First-principles data

Q: What does r²SCAN give for tetragonal Sr₃YMg₄ (space group P4/mmm)?
A: The K_0 is 25 GPa.

Q: What does r2SCAN+U give for orthorhombic Sr₃Fe₂O₅ (space group Cmmm)?
A: The electron effective mass m_n* (density of states) is 1.4 m0, the effective density of states at the conduction band edge at 300 K is 4.1e+19 per cm³, the separation between the lowest conduction band and the next one of the same spin is 0.91 eV, the effective mass of a hole (m*_h) is 1.8 m0, the hole DOS effective mass is 6.7 m0 and the effective density of states in the valence band at 300 K is 4.3e+20 per cm³.